Simulation summary

Crystal & Space group & System & Method & Remark & Result & measured \\
\hline
ice VIII (H$_{2}$O) & - & +1% (001) biaxial strain & GW (G0W0 from PBE) & - & computed VBM–CBM gap 8.6 eV & unstrained H2O (ice, P63/mmc): optical gap 7.4 eV (ultraviolet absorption edge) \\
Ga2SeS & P3m1 & P3m1 order with 0% unlike pairs & MACE-MPA-0+D3(BJ) (machine-learned potential) & - & volume per atom 23 Å³/atom & - \\
MgZn4CdSe6 & C2 & - & MACE-MPA-0 (machine-learned potential) & - & bulk modulus B 51 GPa & - \\
Zn$_{2}$SSe & No. 160 & at 2 GPa & DFT-PBEsol & - & a-axis lattice constant 3.849 Å; unit-cell parameter c 18.88 Å; D$_{calc}$ 4.973 g cm⁻³; mean NN distance 2.328 Å; minimum distance from Zn to its nearest neighbors 2.296 Å; maximum first-shell bond length around zinc 2.418 Å & - \\
Mg$_{3}$Hg$_{3}$S$_{5}$Se & No. 156 & - & DFT-r2SCAN & - & CBM effective mass 0.12 m_e & - \\
BaPbHf$_{2}$O$_{6}$ & No. 123 & -2% (001) biaxial strain & DFT (LDA) & doubtful & hole conductivity effective mass (directional harmonic mean) 1.466 m_e & - \\
LaBiSc2O6 & P3m1 & at 7.5 GPa & DFT-PBE & - & relative change in volume ΔV/V$_{0}$ -6.043 % & - \\
SrLa$_{2}$SnO$_{6}$ & No. 14 & - & DFT-PBEsol & doubtful & hole conductivity effective mass (directional harmonic mean) 1.773 m_e & - \\
TiSn$_{2}$C$_{3}$ & No. 156 & - & DFT-PBEsol & - & DOS within ~0.2 eV of E$_{F}$ 0.510 states/eV per atom & - \\
Ag3CuCo2Sn2 & Amm2 & +3% uniaxial strain along [100] & CHGNet 0.3.0 (machine-learned potential) & - & volume per atom 17 Å³/atom & - \\
Cd4ZnSe5 & Imm2 & - & DFT-PBE & - & frequency of the lowest Γ-point optical mode (negative values denote imaginary frequencies) 35.17 cm^-1 & - \\
Ga$_{4}$TeSe$_{2}$S & No. 156 & - & DFT-r2SCAN & - & computed VBM–CBM gap 1.0 eV & - \\